Computed values

* Ru (P6₃/mmc), silver impurity atom on the (0001) facet, non-reconstructed (01-19) vicinal with terraces of mean width 10.5 Å bounded alternately by A and B steps, Ag dopant on a top-layer Ru site where the lower terrace meets the close-packed A step (square-faceted riser), line density 1 per 8.1 Å of step: DFT-PBEsol Δz above the unrelaxed step-edge atoms -1.81 Å, lateral distance from the unrelaxed step edge (positive towards the lower terrace) 1.67 Å, shortest silver-ruthenium distance 2.67 Å